Calculated properties

According to r²SCAN, La2NiZn7 (P-4m2) has a cell volume per atom of 18.8 Å³ per atom.

At the r2SCAN+rVV10 level, Bi4Se5S (C2/m) shows a mean atoms-in-molecules (AIM) basin volume for Bi of 23.8 Å³, a mean atoms-in-molecules (AIM) basin volume for Se of 35.0 Å³ and a mean atoms-in-molecules (AIM) basin volume for S of 26.6 Å³.

At the r²SCAN level, hexagonal LaPd₃Pt₂ (P6/mmm) shows a resistivity–mean free path product along the worst axis of 17.3 ×10⁻¹⁶ Ω m².

At the r2SCAN+rVV10 level, monoclinic SbAs₃Te₆ (P2₁/m) shows an electron effective mass m* of 0.25 m₀.

At the r2SCAN+rVV10 level, hexagonal Tl₃SeI (P6₃/mmc) shows an electron effective mass m* of 0.23 m₀.

According to r²SCAN, tetragonal Sr₃Zr₂O₇ (I4/mmm) has a mean atoms-in-molecules (AIM) basin volume for Sr of 17.6 Å³, a mean atoms-in-molecules (AIM) basin volume for Zr of 9.6 Å³ and a mean atoms-in-molecules (AIM) basin volume for O of 15.4 Å³.

According to r2SCAN+rVV10 shifted to the HSE06 gap, hexagonal Bi₂Cu₂Al₂S₃Cl₈ (P6₃/m) has a n(0) of 2.20, an ε∞ of 4.84, an index of refraction at 589 nm of 2.37, a Δn(λ → ∞) of 0.160, a birefringence at a wavelength of 589 nm of 0.273 and an absorption threshold for vertical transitions at α = 1 μm⁻¹ of 2.61 eV.

According to r2SCAN+rVV10 shifted to the HSE06 gap, C3H7Br2NO2Pb (P21/c) has a n(0) of 1.93, an ε∞ of 3.74, an index of refraction at 589 nm of 2.01, a Δn(λ → ∞) of 0.145, a birefringence at a wavelength of 589 nm of 0.221 and an Abbe number of 14.